Relaxed structures from a DFT study of the reaction SiCl4* → SiCl3* + Cl* on Si-terminated C54-TiSi2(111) precovered with 10.3 Cl per nm²

They can include metastable forms and reference structures, such as a clean host or a free molecule. Learned potentials proposed many of the starting structures, and made any amorphous part.

A slab (Cl14Si48Ti24), relaxed in rev-vdW-DF2 with the first 30 atoms held:
86
Lattice="11.8869 0 0 -3.2621 11.4608 0 0 0 27.5" pbc="T T F"
Si 0.07 2.651 6
Si 6.014 2.651 6
Si 2.945 6.471 6
Si 8.889 6.471 6
Si -0.123 10.292 6
Si 5.82 10.292 6
Si 3.042 1.896 6.934
Si 8.986 1.896 6.934
Si -0.026 5.716 6.934
Si 5.917 5.716 6.934
Si 2.849 9.536 6.934
Si 8.792 9.536 6.934
Ti 5.072 0.384 7.256
Ti 11.016 0.384 7.256
Ti 2.004 4.204 7.256
Ti 7.947 4.204 7.256
Ti -1.065 8.024 7.256
Ti 4.879 8.024 7.256
Ti -0.968 3.448 8.19
Ti 4.975 3.448 8.19
Ti 1.907 7.269 8.19
Ti 7.85 7.269 8.19
Ti -1.162 11.089 8.19
Ti 4.782 11.089 8.19
Si 1.062 1.936 8.512
Si 7.005 1.936 8.512
Si 3.937 5.757 8.512
Si 9.88 5.757 8.512
Si 0.868 9.577 8.512
Si 6.812 9.577 8.512
Si 9.943 1.208 9.416
Si 0.942 5.019 9.396
Si 3.776 8.803 9.434
Si -2.124 8.853 9.434
Si 3.944 1.259 9.452
Si 6.881 4.999 9.451
Si -0.189 7.269 9.647
Si 2.605 11.162 9.629
Si 2.93 3.503 9.691
Si 8.908 3.454 9.73
Si 5.791 7.259 9.695
Si 8.631 11.106 9.681
Si -0.031 2.664 10.562
Si 8.831 6.489 10.649
Si -0.215 10.325 10.563
Si 6.033 2.75 10.728
Si 2.872 6.478 10.686
Si 5.866 10.369 10.702
Ti 7.72 8.726 10.944
Ti -1.042 4.967 10.984
Ti 4.862 5.029 11.113
Ti 1.811 8.795 11.122
Ti 2.005 1.18 11.216
Ti 8.065 1.222 11.17
Si 3.719 10.437 11.694
Ti 1.815 4.176 11.851
Si 0.77 6.501 11.907
Ti -1.256 7.946 11.947
Ti 4.72 8.011 11.863
Ti 4.88 0.381 12.02
Ti 10.939 0.4 11.957
Si 3.991 2.797 12.036
Ti 7.984 4.188 11.961
Si 6.827 6.375 11.984
Si -2.354 10.205 12.076
Si 10.064 2.773 12.251
Si 0.195 9.685 12.942
Si 0.422 2.449 13.139
Si 6.761 1.735 13.218
Si 9.675 5.505 13.346
Cl 6.752 8.133 13.309
Cl 2.86 0.437 13.53
Cl 2.981 8.236 13.453
Si 8.993 0.637 13.689
Si 4.25 5.044 13.738
Cl 8.533 10.723 14.045
Cl 1.986 5.336 14.066
Cl 7.048 3.594 14.248
Cl 9.632 7.572 14.152
Cl 5.733 0.394 14.586
Cl 5.195 10.3 14.661
Cl 4.029 3.244 14.914
Cl -1.295 4.83 15.104
Cl 0.776 2.23 15.202
Cl 4.968 6.247 15.322
Cl 9.363 1.721 15.435
